DFT results

Crystal	Space group	Theory	Remark	Result	experiment
SrCa2MgPb2	Pmn21	DFT-r2SCAN	doubtful: it includes the strain energy of another functional's geometry	heat of formation -0.52 eV/atom	-
Bi3SbSe6	R3m, rhombohedral	DFT (LDA)	-	lowest zone-center optical phonon frequency (negative if imaginary) 22.70 cm^-1	-
InO3Sc	P3m1, trigonal	DFT-PBEsol	-	volume per atom 11.7 Å^3/atom	-
GaInO4Zn	R3m, rhombohedral	RPBE	-	average electron effective mass 0.19 m₀	GaInO4Zn (amorphous): electron mass = 0.34 m_e